Computed values

hexagonal La₂O₃, oxygen vacancy, charge -1, spin 1/2, on the O site with 6 La at a mean 2.73 Å, about C3v symmetry, nucleus: La with 7 O at 2.31 to 2.76 Å, 3.86 Å from the atom with the most spin, mean of 3 alike | PBEsol on HSE06 geometries (remark: hardly checked against measurements for such a metal; this charge is never the stable one; the defect's images may have set the spin's place; the orbital term is left out, and may be large; the isotropic part lacks core polarization) | isotropic ¹³⁹La hyperfine coupling a: 13.9 MHz | axial ¹³⁹La hyperfine coupling b (A∥ = a + 2b): -0.33 MHz